1. electron-impact ion-pair formation from gas-phase Si<sub>2</sub>Br<sub>6</sub> giving SiBr<sub>3</sub>SiBr<sub>2</sub>⁺ and Br⁻, parent molecule: hexabromodisilane: r2SCAN-D4//ωB97X-D3(BJ) (remark: not checked against measurements) 0 K thermochemical threshold energy 7.77 eV
2. Cl⁻ production by DEA to gas-phase TiClBr<sub>2</sub> with TiBr<sub>2</sub> as the neutral fragment: CCSD(T)//ωB97X-D3(BJ) (remark: not checked against measurements) 0 K thermochemical threshold energy 0.98 eV
3. the gas-phase dissociative ionization e⁻ + PHF2 → PF2⁺ + H + 2 e⁻: r2SCAN-D4//ωB97X-D3(BJ) (remark: not checked against measurements) 0 K thermochemical threshold energy 12.03 eV
4. electron-attachment-induced fragmentation of vapor-phase AsFBr into AsF⁻ and neutral Br: B2GP-PLYP-D3(BJ)//ωB97X-D3(BJ) (remark: not checked against measurements) 0 K thermochemical threshold energy 1.75 eV